Calculated properties

crystal & system & theory & remark & result \\
\hline
reaction MoCpN* → MoN* + (Cp)* on Mo(111) & - & rev-vdW-DF2 & this method puts whole depositions too far uphill & reaction energy relative to isolated adsorbed species, without coadsorbate interactions 0.43 eV \\
dissociation of adsorbed CF3C(O)O into adsorbed CF3CO and O on Rh(211) & - & rev-vdW-DF2 & not checked against measurements & reaction energy relative to isolated adsorbed species, without coadsorbate interactions 0.24 eV \\
bare C54-TiSi2(001) & reaction [C4H9S]* + HfCl4 → Cl* + [C4H9S]HfCl3 at a full inhibitor layer of butanethiol (bound by BuSH → C4H9S* + H*; 5.1 per nm²), 1.57 nm² cell & rev-vdW-DF2//r²SCAN+rVV10 & not checked against measurements; other bonds change too; the slab has a lower form & energy of the adsorbed products relative to the separated reactants 0.57 eV; ΔE, separated reactants → separated products 1.03 eV \\
clean TiN(100) surface & reaction RuCp2 → C10H9Ru* + H* (by C-H scission, on the surface's metal atoms; RuCp2 = bis(cyclopentadienyl)ruthenium) at a full inhibitor layer of 3-hexyne (bound by hexyne → C6H9* + ½ H2; 2.8 per nm²), 1.78 nm² cell & r²SCAN+rVV10 & not checked against measurements & energy of the adsorbed products relative to the separated reactants 1.48 eV \\
Al(CH3)2* + RhCl(CO)2* → Al(CH3)2Cl* + Rh(CO)2* on RhAl(110) (Al/Rh termination) & - & rev-vdW-DF2 & this method puts whole depositions too far uphill & reaction energy relative to isolated adsorbed species, without coadsorbate interactions -0.81 eV \\
fluorinated m-HfO2(-111) with 18.3 F/nm² & ligand transfer F* + TiCl4 → Cl* + TiFCl3, which hands Cl to a top Hf atom (originally bonded to 5 F and 3 O), 1.31 nm² cell & RPBE//r²SCAN+rVV10 & not checked against measurements; the ligand ends on another atom; the starting site has a lower form; the surface is metastable, as it has a lower form & E_rxn, isolated reactants to isolated products 0.21 eV; reaction energy of the product desorption step -1.35 eV \\
reaction W((CH3)3CN)2(N(CH3)2)2* + O* → W((CH3)3CN)2(CH3NCH2)(N(CH3)2)* + OH* on W(110) & - & rev-vdW-DF2 & this method puts whole depositions too far uphill & reaction energy relative to isolated adsorbed species, without coadsorbate interactions 0.21 eV \\
a-Si3N4 slab terminated by NH2 (4.3 nm⁻²) and NH (4.3 nm⁻²) & reaction N-H* + SiMe2(C2H4CF3)(NMe2) → N-SiMe2(C2H4CF3)* + HNMe2 (SiMe2(C2H4CF3)(NMe2) = (dimethylamino)dimethyl(3,3,3-trifluoropropyl)silane), 1.16 nm² cell & rev-vdW-DF2//r²SCAN+rVV10 & not checked against measurements; its edge-sharing tetrahedra may be unusually reactive; one patch of a glass that a learned potential made; the slab has a lower form & energy of the adsorbed products relative to the separated reactants -0.85 eV; ΔE, separated reactants → separated products -0.49 eV; byproduct desorption energy, E_des 0.36 eV \\
the reaction Al(Cp)* → Al* + (Cp)* on Al/Sc-terminated Al3Sc(111) & - & r²SCAN+rVV10//rev-vdW-DF2 & this method puts whole depositions too far uphill & reaction energy relative to isolated adsorbed species, without coadsorbate interactions -0.50 eV \\
hydroxylated monoclinic ZrO2(-111), with 4.5 bridging OH per nm² & reaction Ru(tmm)(CO)3 → Ru(tmm)(CO)2* + CO (Ru(tmm)(CO)3 = tricarbonyl(trimethylenemethane)ruthenium) at a full inhibitor layer of 3-hexyne (bound by hexyne + H* → C6H11*; 3.0 per nm²), less one molecule per cell,, 1.33 nm² cell & rev-vdW-DF2//r²SCAN+rVV10 & not checked against measurements; the reference layer relaxed to a lower form; the separated products may be too high & ΔE, separated reactants → separated products 1.79 eV \\
non-crystalline InGaZnO4 with 6.9 surface OH per nm² & reaction O-Hf(NMe2)3* + H2O → O-Hf(NMe2)2(OH)* + HNMe2 (co-reactant's ligand exchange; following O-H* + Hf(NMe2)4 → O-Hf(NMe2)3* + HNMe2; the grafted Hf is bonded to one O and one OH of the surface), 1.16 nm² cell & HSE06-D3(BJ)//r²SCAN+rVV10 & not checked against measurements; one patch of a glass that a learned potential made; other bonds change too & energy of reaction between isolated reactants and isolated products -0.89 eV; energy of reaction from isolated reactants to adsorbed products, before any product desorbs -1.67 eV; E_des (product) 0.78 eV \\
Mo(NH2)Br3(ad) → Mo(HBr)(NH)Br2(ad) step on the Mo/N termination of β-Mo2N(001) & - & RPBE//rev-vdW-DF2 & this method puts whole depositions too far uphill & reaction energy relative to isolated adsorbed species, without coadsorbate interactions 2.27 eV \\
amorphous SiO2 & reaction Si-O + H2S → Si-SH + H-O of one molecule with one Si-O bond, mean over 3 typical bonds & PBE0-D3(BJ) on r²SCAN+rVV10 geometries & the same calculation in r2SCAN+rVV10 missed its lab check on reaction energies; a learned potential made the glass & energy of reaction from the separated gas molecule and glass, negative when energetically favored 1.39 eV \\
*CH3O → *HCHO + *H on Al3Ta(110) (Al-terminated) & - & rev-vdW-DF2 & not checked against measurements & reaction energy relative to isolated adsorbed species, without coadsorbate interactions 1.21 eV \\
the reaction Ni(acac)2* → Ni(acac)* + acac* on Al/Ni-terminated NiAl(110) & acac: acetylacetonate & optB88-vdW//rev-vdW-DF2 & this method puts whole depositions too far uphill & reaction energy relative to isolated adsorbed species, without coadsorbate interactions -0.64 eV \\
CHCHCCO* → CHCHC* + CO* on Ru(10-15) & - & r²SCAN+rVV10//rev-vdW-DF2 & not checked against measurements & reaction energy relative to isolated adsorbed species, without coadsorbate interactions -1.10 eV \\
the reaction AlH3Cl* → AlH3* + Cl* on Al/Co-terminated CoAl(110) & - & RPBE//rev-vdW-DF2 & this method puts whole depositions too far uphill & reaction energy relative to isolated adsorbed species, without coadsorbate interactions -0.02 eV \\
non-crystalline Ta2O5 with 4.7 surface OH groups per square nanometer & reaction O-H* + Hf(NMe2)4 → O-Hf(NMe2)3* + HNMe2 (Hf(NMe2)4 = tetrakis(dimethylamido)hafnium) at a full inhibitor layer of bis(dimethylamino)dimethylsilane (bound by SiMe2(NMe2)2 + H* → SiC4H12N* + C2H7N; 3.1 per nm²), less one molecule per cell,, 1.27 nm² cell & r²SCAN+rVV10 & not checked against measurements; one patch of a glass that a learned potential made; the slab has a lower form & energy of the adsorbed products relative to the separated reactants -1.61 eV; ΔE, separated reactants → separated products -1.26 eV \\
reaction Ni(tmeda)Cl2* + SiCl3* → Ni(tmeda)Cl* + SiCl4* on Si-terminated NiSi2(111) & tmeda: tetramethylethylenediamine & optB88-vdW//rev-vdW-DF2 & this method puts whole depositions too far uphill & reaction energy relative to isolated adsorbed species, without coadsorbate interactions -0.61 eV \\
decomposition of surface-bound COOH to surface-bound CO and OH on silicon-terminated CoSi2(111) & - & optB88-vdW//rev-vdW-DF2 & not checked against measurements & reaction energy relative to isolated adsorbed species, without coadsorbate interactions -0.84 eV \\
porous OSG low-k dielectric (SiCOH) with Si:CH3 = 3:2 (represented by Si27C18O45H54) & reaction Si-CH3 + NH3 → Si-NH2 + CH4 of one molecule with one Si-CH3 bond, at one 1.84 Å bond picked as typical, with the attacked Si bonded to 3 O and 1 C, and the leaving C to 3 H and 1 Si at angles of 109°, 111° and 112° to the bond & PBE0-D3(BJ) on r²SCAN+rVV10 geometries & the same calculation in r2SCAN+rVV10 missed its lab check on reaction energies; the glass is a bond-switching model & E_products − E_reactants (free molecule and empty glass as reactants, byproduct removed to the gas phase) -0.59 eV \\
H-covered Si(001)-2×1, strained by −1.5% in its plane & reaction H* + H* → H2(g) (recombinative desorption) with one atom from each of two neighbouring top atoms that aren't dimerised (SiH-H and SiH-H), 2.29 nm² cell & HSE06-D3(BJ)//r²SCAN+rVV10 & not checked against measurements & reaction energy to the separated products 0.19 eV; reaction energy to the adsorbed products, before desorption 0.14 eV; E_des (product) 0.06 eV \\
SiHCH3(ads) → CH3(ads) + SiH(ads) on δ-Ni2Si(100) with Ni termination, axes b < a < c & - & RPBE//rev-vdW-DF2 & not checked against measurements & reaction energy relative to isolated adsorbed species, without coadsorbate interactions 0.51 eV \\
CH2CN* + O* → CHCN* + OH* on Co(0001) & - & r²SCAN+rVV10//rev-vdW-DF2 & not checked against measurements & reaction energy relative to isolated adsorbed species, without coadsorbate interactions 0.14 eV \\